Calculated properties

[GLLB-SC] In2GaP3 (P3m1), -0.75% uniaxial strain along [0001]: computed smallest direct gap = 1.333 eV
[GGA-PBEsol] LiMoSe2 (R-3m) (remark: doubtful: it relaxed to a cell whose proportions differ from the given one's by over 8%): density of states within about 0.2 eV of the Fermi level = 0.647 states/eV per atom, mean Fermi velocity = 3.201 10⁵ m/s